Computed values

interstitial-type H defect near the boundary of non-crystalline La2O3 on non-crystalline SiO2, at a depth of 5.5 Å in amorphous La2O3 from interface 1, bonded to 1 La + 1 O for q = +2 and to 4 La for q = -1 | HSE06 (remark: one site in one model; a metastable level; the glass itself may hold the carrier; includes a wider rearrangement of the stack; the H stays a proton, with its electrons on the stack's own atoms; not converged with the cell's size; its depth differs with its charge; this method missed its lab check) | transition level above valence band of amorphous La2O3 (+1/0): 4.47 eV | transition level below conduction band of amorphous La2O3 (+1/0): 0.25 eV | transition level above valence band of amorphous SiO2 (+1/0): 6.62 eV | transition level below conduction band of amorphous SiO2 (+1/0): 0.85 eV